First-principles data

Formula; System; Method; Remark; Result
gaseous SeH(NMe2); -; PBE0-D3(BJ); -; "Se-H distance (centre to ligand) 1.487 Å; Se-N distance (centre to ligand) 1.839 Å; intrinsic atomic orbital charge on the central Se 0.14 e; Bader charge on the central Se 0.45 e"
gaseous SeH(vinyl)⁻; doublet, anion of: hydrido(vinyl)selenium; ωB97X-D3(BJ); the ion is at best metastable; "Se-H distance (center to ligand) 1.464 Å; Se-C distance (center to ligand) 2.630 Å; C-Se-H angle 80 degrees"
gaseous SeH(vinyl)⁺; doublet, cation of: hydrido(vinyl)selenium; ωB97X-D3(BJ); -; "Se-H distance (center to ligand) 1.471 Å; Se-C distance (center to ligand) 1.825 Å; C-Se-H angle 96 degrees"
gaseous SeH(OMe); name: hydrido(methoxo)selenium; ωB97X-D3(BJ); -; "Se-H distance (center to ligand) 1.474 Å; Se-O distance 1.789 Å; H-Se-O angle 96 degrees"
gaseous SeH(OiPr)⁻; doublet, anion of: hydrido(isopropoxo)selenium; ωB97X-D3(BJ); -; "Se-H distance (center to ligand) 1.465 Å; Se-O distance 2.426 Å; H-Se-O angle 81 degrees"